zinc-blende GaAs (F-43m), interstitial W, charge +3, spin 3/2, about Td symmetry, nucleus: As with 4 Ga at 2.51 to 2.53 Å and 1 W at 2.81 Å, 2.81 Å from the atom with the most spin, mean of 6 alike by HSE (remark: the isotropic part lacks core polarization; in a test radical the isotropic part was over 25% off the all-electron value) → principal HFCC A(⁷⁵As), smallest in magnitude -4.01 MHz, ⁷⁵As hyperfine principal component A_2 (ordered by magnitude) -15.4 MHz, arsenic-75 hyperfine tensor eigenvalue with the largest absolute value 26.9 MHz